Q: What does HSE06 hybrid DFT give for a MnTaTi2(110) slab (P4/mmm) (8.4 Å film)?
A: The WF is 4.47 eV.

Task: estimate the r2SCAN meta-GGA result for NiPd2 (I4/mmm).
Answer: lattice parameter a 2.745 Å and lattice parameter c 10.85 Å

Q: What does DFT (PBEsol) give for the (100) surface of CaAu2In2 (I4/mmm) (4.3 Å film)?
A: The WF is 4.02 eV.

Task: estimate the HSE06 hybrid DFT result for Fe at the Ir position (Fe_{Ir}) in Cu3Ir4O12 (Im-3) (1 in 8) (remark: doubtful: the cell isn't fully relaxed).
Answer: DOS near EF (about ±0.4 eV) 0.112 states/eV per atom, spin polarization near the Fermi level -41.48 %, cell spin magnetic moment 11 Bohr magnetons and highest spin magnetic moment among all atomic sites 4.132 Bohr magnetons

Task: estimate the optB88-vdW result for a neutral Se antisite on the S site (Se_{S}) (site 2 of 4) in Pt5S4Se5Te (P3m1) (45-atom cell, from the pure elements) (remark: doubtful: it includes the strain energy of another functional's geometry).
Answer: formation enthalpy 0.29 eV

Q: What does optPBE-vdW give for Sn2Ge3SeTe4 (Imm2) (remark: doubtful: it includes the strain energy of another functional's geometry)?
A: The formation energy from the elements is -0.15 eV/atom.

Q: What does HSE06 hybrid DFT give for Ag at the Ca position (Ag_{Ca}) in CaLa2Se4 (P2/m) (1 in 4) (remark: doubtful: it includes the strain energy of another functional's geometry)?
A: The substitution energy is 5.25 eV.

Task: estimate the r²SCAN+D3(BJ) result for an AuCdCs2O(010) slab (P2_1/m) (4.9 Å film).
Answer: γ_surf 0.33 J m⁻²